Simulation summary

We ran r2SCAN+rVV10 on Co5La12S in No. 12 and found that its net magnetic moment is 0.00 μB per atom.
We ran r2SCAN+rVV10 on C4H8Cl2CuN2O4 in No. 15 and found that its net magnetic moment is 0.00 μB per atom.
When Np2CsSe6 in No. 12 is calculated with r2SCAN+rVV10, the net magnetic moment is 0.78 μB per atom.
When BiAl2La5 in No. 140 is calculated with DFT (r2SCAN), the net magnetic moment is 0.12 μB per atom.
We ran r2SCAN+U on Cr3LiFr2F12 in No. 166 and found that its net magnetic moment is 0.50 μB per atom.
When In3Pd6Mn in No. 11 is calculated with DFT (r2SCAN), the net magnetic moment is 0.00 μB per atom.
We ran r2SCAN+U on MnNb3P6O24 in No. 1 and found that its net magnetic moment is 0.12 μB per atom.
When VYF6 in No. 225 is calculated with r2SCAN+U, the net magnetic moment is 0.25 μB per atom.
When MnGeTe4 in No. 10 is calculated with r2SCAN+rVV10, the net magnetic moment is 0.48 μB per atom.
We ran r2SCAN+U on VAl2O5 in No. 63 and found that its net magnetic moment is 0.12 μB per atom.
We ran r2SCAN+rVV10 on VWSe2S2 in P-6m2 and found that its net magnetic moment is 0.17 μB per atom.
We ran r2SCAN+U on Y2MnO8As in No. 119 and found that its net magnetic moment is 0.00 μB per atom.